rev-vdW-DF2//r2SCAN+rVV10 predicts that SiHMe3 adsorbed on hydroxylated monoclinic HfO2(-111), with 2.3 terminal OH, 2.3 bridging OH and 2.3 H2O per nm² (coverage 0.76 per nm², intact) (remark: not checked against measurements) has an adsorption energy (negative if bound) of -0.56 eV.

r2SCAN+rVV10 predicts that the band of the bend of OH bonded to Si (mixed with the Si-O stretch of OH bonded to Si; motion of the slab's own bonds; the lower in wavenumber of 2 such; one mode per cell) at the reacting site before the step O-H* + SiH2I2 → O-SiH2I* + HI on SiO₂ (amorphous, surface OH: 4.1 nm⁻²) (1.5 nm² cell) (remark: such values missed their lab check in r2SCAN+rVV10; one small patch, and a learned potential made the glass; less sure, as it couples to atoms that were held) has a harmonic wavenumber of 830 cm-1.

HSE06 on r2SCAN geometries predicts that an In atom (bonded to 5 O at 2.06 to 2.28 Å) in amorphous mixed oxide of indium, gallium and zinc in the atomic proportions 2:1:1 (defect-free, quenched sample 2) (remark: such values missed their lab check, which had only other elements; a learned potential made the glass) has a quadrupole coupling C_Q of ¹¹⁵In of 191 MHz.

r2SCAN+rVV10 predicts that a free-standing (100) film of 6 cation layers cut from brookite (Pbca) TiO2 (indexed on a 9.2 × 5.4 × 5.1 Å cell, with 1 NH3 taken up on each face per 28 Å² cell) (remark: the same calculation in HSE06 missed its lab check; sensitive to the arrangement of H; the k-mesh can miss a band edge) has an ionisation energy (from the bulk band edge, mean of both faces) of 6.12 eV.

optB88-vdW//r2SCAN+rVV10 gives the reaction N-H* + HfCp2Cl2 → N-Hf(C5H5)2Cl* + HCl (HfCp2Cl2 = dichlorobis(cyclopentadienyl)hafnium) on amorphous Si₃N₄ with surface densities of 4.3 NH₂ and 4.3 NH per nm² (1.16 nm² cell) (remark: r2SCAN+rVV10 missed its lab check on barriers; its edge-sharing tetrahedra may be unusually reactive; one patch of a glass that a learned potential made; the adsorbed and transition states count from slightly different forms of the surface; the slab has a lower form) an activation barrier (from the adsorbed state) of 0.96 eV.

rev-vdW-DF2 predicts that the reaction Ru(EtCp)2* → Ru(cyclo[C(CH2CH2)CHCHCHCH])(EtCp)* + H* on Ru(10-11) (remark: this method missed its lab check) has an activation barrier from the adsorbed reactant of 0.77 eV and an energy of the transition state relative to the gas-phase reactant of -0.89 eV.

rev-vdW-DF2//r2SCAN+rVV10 gives MoO2Cl2 adsorbed on a full inhibitor layer of hexanethiol (bound by HexSH → C6H13S* + ½ H2; 5.6 per nm²) on bare TiN(100) surface (1.78 nm² cell) (remark: not checked against measurements; its electronic state is in doubt) a molecular adsorption energy (negative if bound) of -0.30 eV.

r2SCAN ΔSCF gives a metal with a share of the trapped electrons at interstitial H (charge -1; with two electrons trapped on metals) in a-InGaO (In:Ga = 1:2) (remark: not checked against measurements; a learned potential made the glass; without the cell's charged background, about 0.2 eV higher per unit of positive charge; some sites may ionize in a larger cell; most sites include a lasting rearrangement of the glass; most sites are probably less stable than at charge +1) a core-level In 3d binding-energy shift (relative to its element's mean in the defect-free film, mean over 12 sites where that is In) of -0.41 eV, a core-level In 3d binding-energy shift (relative to its element's mean in the defect-free film, lowest of 12 sites where that is In) of -0.95 eV, a core-level In 3d binding-energy shift (relative to its element's mean in the defect-free film, highest of 12 sites where that is In) of 0.30 eV, a core-level In 3d binding-energy shift (relative to its element's mean in the defect-free film, mean over the 3 sites where it's bonded to 3 O) of -0.16 eV, a core-level In 3d binding-energy shift (relative to its element's mean in the defect-free film, mean over the 5 sites where it's bonded to 4 O) of -0.48 eV and a core-level In 3d binding-energy shift (relative to its element's mean in the defect-free film, mean over the 3 sites where it's bonded to 5 O) of -0.53 eV.

LAK on r2SCAN geometries predicts that a Ga atom (bonded to 5 O; 3.44 Å from the defect) at an O vacancy (charge 0; the missing O was bonded to 4 Ga; nearest metals Ga at 1.3 Å, Ga at 1.6 Å, Ga at 2.3 Å, Ga at 2.3 Å and Ga at 3.4 Å) in amorphous In-Ga oxide (In:Ga = 1:5) (remark: such values missed their lab check; a learned potential made the glass) has a quadrupole coupling C_Q of ⁷¹Ga of 12.5 MHz.

RPBE//r2SCAN+rVV10 gives the reaction F* + H* → HF(g) (recombinative desorption) at an atom of a step's edge and a top atom bonded to it (C-F and Si-H) on otherwise H-terminated 4H-SiC(0001) with bilayer steps (2.62 nm² cell) (remark: r2SCAN+rVV10 missed its lab check on barriers) an activation barrier of 2.98 eV and a reverse barrier (from the adsorbed products) of 2.40 eV.

HSE06 ΔSCF on r2SCAN geometries predicts that an O atom (of a hydroxyl; neighbours Ga at 1.89 Å (which has 5 O), Ga at 1.94 Å (3 O); H at 0.970 Å; 0.97 Å from the defect) at interstitial H (charge -1; as a hydroxyl; nearest metals Ga at 2.4 Å, Ga at 2.4 Å, Zn at 2.9 Å, Ga at 2.9 Å and Ga at 3.3 Å) in a-GaZnO (Ga:Zn = 5:1) (remark: a learned potential made the glass; metals trap two of the electrons, and in HSE06 such forms are almost never as stable as charge +1; without the cell's charged background, about 0.2 eV higher per unit of positive charge) has a core-level O 1s binding-energy shift (relative to its element's mean in the defect-free film) of 1.68 eV.

r2SCAN-D4//ωB97X-D3(BJ) gives the gas-phase dissociative electron attachment e⁻ + Zr(NH2)2(NMe2) → Zr(NH2)2⁻ + NMe2 (remark: not checked against measurements) a thermochemical threshold energy at 0 K of 3.48 eV.